Calculated properties

ScInTe2 (R-3m, No. 166)
functional: r2SCAN
volumetric mass density: 5.59 g/cm3
energy above the lowest-energy combination of other phases: 25 meV/atom
E_coh: 3.74 eV/atom
DOS at the Fermi level: 0.10 per eV per atom

Y7CuI12 (R-3)
functional: r²SCAN+rVV10
volumetric mass density: 5.17 g/cm3
energy above the lowest-energy combination of other phases: -1 meV/atom
E_coh: 3.97 eV/atom
DOS at the Fermi level: 0.37 per eV per atom

TiFe14Ga (Cmmm)
functional: r2SCAN
volumetric mass density: 7.76 g/cm3
energy above the lowest-energy combination of other phases: 11 meV/atom
E_coh: 4.62 eV/atom
DOS at the Fermi level: 0.55 per eV per atom

CrTiTe4 (C2/m, No. 12)
functional: r²SCAN+rVV10
volumetric mass density: 6.30 g/cm3
energy above the lowest-energy combination of other phases: 14 meV/atom
E_coh: 3.71 eV/atom
DOS at the Fermi level: 0.35 per eV per atom

NdRuGe (P4/nmm, No. 129)
functional: r2SCAN
volumetric mass density: 8.31 g/cm3
energy above the lowest-energy combination of other phases: -33 meV/atom
DOS at the Fermi level: 0.79 per eV per atom

La5IrSb2 (Pnma, No. 62)
functional: r2SCAN
volumetric mass density: 7.43 g/cm3
energy above the lowest-energy combination of other phases: -30 meV/atom
E_coh: 5.08 eV/atom
DOS at the Fermi level: 0.70 per eV per atom

Tl2CdTe2 (C2/c, No. 15), without spin polarization
functional: r2SCAN
volumetric mass density: 7.17 g/cm3
E_coh: 2.36 eV/atom

Ni5GeAs (P4/mmm, No. 123)
functional: r2SCAN
volumetric mass density: 8.78 g/cm3
energy above the lowest-energy combination of other phases: 11 meV/atom
E_coh: 4.52 eV/atom
DOS at the Fermi level: 0.60 per eV per atom

holmium digermanate (P41212, No. 92)
functional: r2SCAN
volumetric mass density: 6.87 g/cm3
energy above the lowest-energy combination of other phases: 12 meV/atom

V2Mn3Ga (P-3m1, No. 164)
functional: r2SCAN
volumetric mass density: 6.82 g/cm3
energy above the lowest-energy combination of other phases: -12 meV/atom
E_coh: 3.93 eV/atom
DOS at the Fermi level: 0.52 per eV per atom

Zn7ReO8(O2)4 (P1, No. 1)
functional: r2SCAN
volumetric mass density: 5.08 g/cm3
energy above the lowest-energy combination of other phases: 265 meV/atom
E_coh: 3.67 eV/atom

Ca4MgFe3O8 (P-4, No. 81)
functional: r²SCAN+U
volumetric mass density: 3.88 g/cm3

Cs2In2Sb3 (P21/c)
functional: r²SCAN+rVV10
volumetric mass density: 5.26 g/cm3
energy above the lowest-energy combination of other phases: -45 meV/atom
E_coh: 2.70 eV/atom

Ca3Ga2Si2 (Immm, No. 71)
functional: r2SCAN
volumetric mass density: 3.18 g/cm3
energy above the lowest-energy combination of other phases: -2 meV/atom
E_coh: 3.64 eV/atom
DOS at the Fermi level: 0.24 per eV per atom

Sc2HfSe4 (Cmmm, No. 65)
functional: r2SCAN
volumetric mass density: 6.17 g/cm3
energy above the lowest-energy combination of other phases: 21 meV/atom
E_coh: 5.28 eV/atom
DOS at the Fermi level: 0.47 per eV per atom

B2 FeCo (Pm-3m, No. 221)
functional: OFR2
volumetric mass density: 8.56 g/cm3
DOS at the Fermi level: 0.63 per eV per atom
lab value: density 8.23 g/cm³ (wairauite, calculated from X-ray cell)

Mn5Al (Cmmm, No. 65)
functional: r2SCAN
volumetric mass density: 6.05 g/cm3
energy above the lowest-energy combination of other phases: 24 meV/atom
E_coh: 3.39 eV/atom
DOS at the Fermi level: 0.63 per eV per atom

WFe15P64 (P1)
functional: r²SCANh
volumetric mass density: 4.40 g/cm3
energy above the lowest-energy combination of other phases: 63 meV/atom

MgCdZn2O4 (I-42m)
functional: r2SCAN
volumetric mass density: 5.38 g/cm3
energy above the lowest-energy combination of other phases: 71 meV/atom
E_coh: 3.93 eV/atom

ordered Sr0.75Ca0.25TiO3 (C2, No. 5)
functional: r²SCAN+rVV10
volumetric mass density: 4.89 g/cm3
energy above the lowest-energy combination of other phases: 11 meV/atom
E_coh: 6.59 eV/atom

ZrVGe (I4/mmm)
functional: r2SCAN
volumetric mass density: 6.94 g/cm3
energy above the lowest-energy combination of other phases: -87 meV/atom
E_coh: 5.50 eV/atom
DOS at the Fermi level: 0.34 per eV per atom

sodium tellurate(IV) (P21/c, No. 14)
functional: r²SCAN+rVV10
volumetric mass density: 4.40 g/cm3
energy above the lowest-energy combination of other phases: -53 meV/atom
E_coh: 3.89 eV/atom

CrSn(PO4)2 (P21/m, No. 11)
functional: r²SCAN+U
volumetric mass density: 4.04 g/cm3
energy above the lowest-energy combination of other phases: 95 meV/atom

ScAlF6 (Fm-3m, No. 225)
functional: r2SCAN
volumetric mass density: 2.78 g/cm3
energy above the lowest-energy combination of other phases: -2 meV/atom
E_coh: 5.68 eV/atom

Y3SbTe2 (Immm, No. 71)
functional: r²SCAN+rVV10
volumetric mass density: 6.11 g/cm3
energy above the lowest-energy combination of other phases: 5 meV/atom
E_coh: 5.01 eV/atom
DOS at the Fermi level: 0.47 per eV per atom

BeGa2S4 (I-42m, No. 121)
functional: r2SCAN
volumetric mass density: 3.40 g/cm3
energy above the lowest-energy combination of other phases: -16 meV/atom
E_coh: 3.97 eV/atom

CsNa6Au2 (R-3m, No. 166)
functional: r²SCAN+rVV10
volumetric mass density: 3.76 g/cm3
energy above the lowest-energy combination of other phases: 57 meV/atom
E_coh: 1.79 eV/atom
DOS at the Fermi level: 0.36 per eV per atom

HgSnF6 (R-3)
functional: r²SCAN+rVV10
volumetric mass density: 6.20 g/cm3
energy above the lowest-energy combination of other phases: -23 meV/atom
E_coh: 3.52 eV/atom

ordered Hf0.75Zr0.25C (Pm-3m, No. 221)
functional: r²SCAN+rVV10
volumetric mass density: 11.15 g/cm3
energy above the lowest-energy combination of other phases: 4 meV/atom
E_coh: 8.21 eV/atom
DOS at the Fermi level: 0.12 per eV per atom

SrLaAl4 (R-3m, No. 166)
functional: r2SCAN
volumetric mass density: 4.06 g/cm3
energy above the lowest-energy combination of other phases: 6 meV/atom
E_coh: 3.77 eV/atom
DOS at the Fermi level: 0.46 per eV per atom

NbRhGe (Pnma)
functional: r²SCAN+rVV10
volumetric mass density: 9.74 g/cm3
energy above the lowest-energy combination of other phases: -111 meV/atom
E_coh: 6.24 eV/atom
DOS at the Fermi level: 0.19 per eV per atom

ScTaRu2 (Fm-3m)
functional: PBEsol
volumetric mass density: 11.44 g/cm3
energy above the lowest-energy combination of other phases: -55 meV/atom
DOS at the Fermi level: 0.11 per eV per atom